First-principles data

## CsAuF<sub>6</sub> (#148), valence-band holes
r2SCAN + spin-orbit coupling results
remark: The holes are so heavy that they may hop rather than move in bands, which the calculation assumes
maximum PF/τ at 300 K: 3.9 ×10¹⁰ W/(m K² s)
maximum PF/τ at 600 K: 3.1 ×10¹⁰ W/(m K² s)
maximum PF/τ at 900 K: 2.5 ×10¹⁰ W/(m K² s)